According to r²SCAN-D4//ωB97X-D3(BJ), gaseous NiI2 (name: nickel diiodide) (remark: not checked against measurements; the ion may have a lower form) has an IE_ad (rearranged cation structure) of 10.09 eV.
At the r²SCAN-D4//ωB97X-D3(BJ) level, gaseous (SiCl3)2O (name: hexachlorodisiloxane) shows an adiabatic ionization potential of 10.57 eV.
At the ωB97M-V//ωB97X-D3(BJ) level, gaseous Te(NH2) (name: amidotellurium) (remark: not checked against measurements; a ground state's spin is unsure) shows an adiabatic ionization potential of 8.16 eV.
According to ωB97M-V//ωB97X-D3(BJ), gaseous Mo(iPrCp)2H (name: hydridobis(isopropylcyclopentadienyl)molybdenum) (remark: not checked against measurements; a ground state's spin is unsure) has an IE_ad (rearranged cation structure) of 5.80 eV.
At the B2GP-PLYP-D3(BJ)//ωB97X-D3(BJ) level, gaseous LaCl3 (name: lanthanum trichloride) (remark: not checked against measurements) shows an adiabatic ionization potential of 10.11 eV, an electron affinity (vertical) of 1.39 eV, an EA (adiabatic) of 1.47 eV and a VDE (anion) of 1.59 eV.
At the B2GP-PLYP-D3(BJ)//ωB97X-D3(BJ) level, gaseous NiCl(NH2) (name: amidochloronickel) (remark: not checked against measurements; a ground state's spin is unsure) shows an adiabatic ionization potential of 9.48 eV.
According to ωB97M-V//ωB97X-D3(BJ), gaseous GaHMeCl (name: chlorohydrido(methyl)gallium) (remark: not checked against measurements) has an adiabatic ionization potential of 9.79 eV, an EA (adiabatic) of 0.53 eV and a VDE (anion) of 1.54 eV.
According to ωB97M-V//ωB97X-D3(BJ), gaseous LaFCl2 (name: dichlorofluorolanthanum) (remark: not checked against measurements) has an adiabatic ionization potential of 9.98 eV, an electron affinity (vertical) of 1.03 eV, an EA (adiabatic) of 1.10 eV and a VDE (anion) of 1.28 eV.
At the B2GP-PLYP-D3(BJ)//ωB97X-D3(BJ) level, gaseous InH3(SMe2) (name: (dimethyl sulfide)trihydridoindium) (remark: not checked against measurements; DFT may falsely share the charge between the ion's pieces) shows an adiabatic ionisation potential (AIP) for forming the cation as weakly bound fragments of 8.20 eV.
At the B2GP-PLYP-D3(BJ)//ωB97X-D3(BJ) level, gaseous FeCl(CO)4 (name: tetracarbonylchloroiron) (remark: not checked against measurements; a ground state's spin is unsure) shows an adiabatic ionization potential of 8.94 eV.
According to CCSD(T)//ωB97X-D3(BJ), gaseous COBr (name: bromooxocarbon) has an adiabatic ionization potential of 8.32 eV.
According to B2GP-PLYP-D3(BJ)//ωB97X-D3(BJ), gaseous AlCl2(NEt2) (name: dichloro(diethylamido)aluminium) (remark: not checked against measurements) has an adiabatic ionization potential of 8.12 eV, an EA (adiabatic) of 0.64 eV and a VDE (anion) of 1.77 eV.
At the r²SCAN-D4//ωB97X-D3(BJ) level, gaseous AlMe(nBu) (name: butyl(methyl)aluminium) shows an adiabatic ionization potential of 5.71 eV.
At the r²SCAN-D4//ωB97X-D3(BJ) level, gaseous C6F6 (name: hexafluorobenzene) shows an adiabatic ionization potential of 9.39 eV.
At the ωB97M-V//ωB97X-D3(BJ) level, gaseous Rh(py) (name: (pyridine)rhodium) (remark: not checked against measurements) shows an IE_ad (rearranged cation structure) of 6.04 eV.
According to B2GP-PLYP-D3(BJ)//ωB97X-D3(BJ), gaseous ReI2 (name: rhenium diiodide) (remark: not checked against measurements) has an adiabatic ionization potential of 8.22 eV and an EA (adiabatic) of 2.40 eV.
According to ωB97M-V//ωB97X-D3(BJ), gaseous AlH2(py) (name: dihydrido(pyridine)aluminium) (remark: not checked against measurements) has an adiabatic ionization potential of 5.20 eV.
According to B2GP-PLYP-D3(BJ)//ωB97X-D3(BJ), gaseous Ru(allyl)I (name: (allyl)iodoruthenium) (remark: not checked against measurements; a ground state's spin is unsure) has an adiabatic ionization potential of 7.65 eV.
At the r²SCAN-D4//ωB97X-D3(BJ) level, gaseous SiFBrI2 (name: bromofluorodiiodosilane) shows an adiabatic ionization potential of 9.36 eV.
At the ωB97M-V//ωB97X-D3(BJ) level, gaseous Ni(CO)2(N2) (name: dicarbonyl(dinitrogen)nickel) (remark: not checked against measurements; far from the other functionals; the double hybrid and the other functionals disagree) shows an adiabatic ionization potential of 7.22 eV.
According to B2GP-PLYP-D3(BJ)//ωB97X-D3(BJ), gaseous GeFCl3 (name: trichlorofluorogermane) (remark: not checked against measurements) has an adiabatic ionization potential of 11.66 eV, an electron affinity (vertical) of 0.45 eV, an EA (adiabatic) of 1.84 eV and a VDE (anion) of 3.54 eV.
At the CCSD(T)//ωB97X-D3(BJ) level, gaseous GeF3Cl (name: chlorotrifluorogermane) (remark: not checked against measurements) shows an adiabatic ionization potential of 12.71 eV, an electron affinity (vertical) of 0.18 eV, an EA (adiabatic) of 1.50 eV and a VDE (anion) of 3.64 eV.
At the ωB97M-V//ωB97X-D3(BJ) level, gaseous NbEtCl3 (name: trichloro(ethyl)niobium) (remark: not checked against measurements) shows an adiabatic ionization potential of 7.34 eV.
According to r²SCAN-D4//ωB97X-D3(BJ), gaseous ZnMe(tBu) (name: (tert-butyl)(methyl)zinc) (remark: not checked against measurements) has an adiabatic ionization potential of 7.48 eV.